Simulation summary

We ran r2SCAN meta-GGA on MgNScZr2 (space group #123) (constrained to the MgScTi2N lattice) and found that its computed Eg is 0.0 eV.